Simulation summary

| formula | system | method | remark | reverse activation energy from an intermediate [eV] |
|---|---|---|---|---|
| GaN(0001), with three Cl for every four top Ga atoms | etch step *GaCl + *N + HF(g) + HF(g) → *GaCl-F + *N-H + HF(g) (HF splitting its H-F bond over GaCl and N, with a second HF as the proton's relay), at a site where one N atom starts bonded to Ga at 1.93, Ga at 1.94, Ga at 1.95, Ga at 1.98 Å, 1.05 nm² cell | RPBE//r²SCAN+rVV10 | not checked against measurements; a higher saddle may lie on the way; other bonds change too; the polar slab has an unscreened field; the product isn't quite the equation's; the saddle covers only a later part of the step; the saddle covers only part of the step | 0.78 |